Simulation summary

1. Bi4Se3Te3, 2D sheet, both in-plane lattice constants changed by +1.5%: HSE06@PBE ionization energy 6.00 eV
2. Co3F12Rb2Sn [R-3m]: PBE+U lattice constant a 7.420 Å, lattice constant c 19.48 Å
3. BaO6Ru2Sr [Imm2], -2% (001) biaxial strain: LDA volume 11.6 Å³ per atom
4. Mg5O6Zn [Cmmm]: PBEsol electron effective mass 0.31 electron masses
5. BeCaO4 [P21/c]: PBEsol+D3 electron effective mass 1.38 electron masses
6. Ga6HfMn6 [P6/mmm]: r2SCAN density of states within about 0.4 eV of the Fermi level 0.704 states/eV per atom, spin polarisation near the Fermi level -22.00 %, largest spin moment on one atom 2.579 μB
7. BaCaMn2O6 [Fm-3m]: PBE (remark: not the ground state) largest spin moment on one atom 2.678 μB
8. K2Te [Fm-3m], +6.75% shear strain between [001] and [110]: r²SCAN+D3(BJ) (remark: doubtful) hole mass (harmonic mean over directions) 2.325 m_e